First-principles data

Task: estimate the r2SCAN+rVV10, against HSE06's band edges result for In on Sn's site in ThSnSe3 [Pnma].
Answer: defect's acceptor level, above the valence-band top 0.91 eV and defect's deepest level, from the nearer band edge 0.91 eV